Within PBE+D3(BJ), hexagonal MoW₂NbS₈ (P6̄m2) is found to have a bulk modulus B of 64 GPa.

A neutral V_Ta center in monoclinic MoW₆Ta (P2/m) (32-atom simulation cell) was studied in PBEsol, where its average outward breathing displacement of the defect's nearest neighbours equals -0.053 Å and its maximum change in position of a host atom equals 0.106 Å.

Within PBE+D3, rhombohedral LuNaS₂ (R3̄m) is found to have a calculated min. direct gap of 3.047 eV.

As measured, ZrO2 (monoclinic, P21/c) has a mean surface energy of 1.9 J/m² (surface enthalpy, derived from calorimetric data). Within PBEsol, the (110) surface of anatase-type ZrO2 (I41/amd) (4.2 Å film) is found to have a surface energy σ of 1.8 J/m^2.

Ga3Al3As3Sb2P (P31m) was studied in r2SCAN, where its atomic volume equals 24 A^3/atom.

Within PBE, a freestanding sheet of CdI2-type PtSe₂ (thickness of 4 layers) (remark: doubtful) is found to have a vacuum work function of 4.6 eV.

Within PBE, a (100) slab of monoclinic Cu₂Pd₅ (C2/m) (16.4 Å thin film) is found to have a surface energy σ of 1.5 J/m^2.

Within PBE, a (112̄0) slab of trigonal ordered In₀.₅Ga₀.₅As (P3m1) (4.1 Å thin film) (remark: doubtful: it includes the strain energy of another functional's geometry) is found to have a surface energy σ of 0.3 J/m^2.

Within LDA, trigonal ordered Cd₀.₃₇₅Zn₀.₆₂₅S (P3m1) is found to have a calculated widest band gap in the vicinity of the Fermi level of 1.142 eV and a calculated HOMO-LUMO energy gap ΔEHL of 1.142 eV.

Within LDA, Th2SiGeO8 (I-4m2) is found to have an atomic volume of 14 A^3/atom.

Within PBE, trigonal Hg₂CdS₃ (P3m1) is found to have a length of lattice vector a of 4.231 Å and a c of 10.35 Å.

α-KBH₄ (F4̄3m) was studied in HSE06, where its calculated min. direct gap equals 7.692 eV.